DFT results

formula & theory & result \\
\hline
MoSSe/PtSeTe bilayer & HSE06 with r2SCAN's spin-orbit shift & calculated lower sheet's gap 1.13 eV; calculated upper sheet's gap 1.94 eV \\
MgSe2 (100)/cubic GaN (100) & r2SCAN+rVV10 & work of separation 2.59 J/m²; shortest distance across 2.06 Å; interface dipole -1.61 eV \\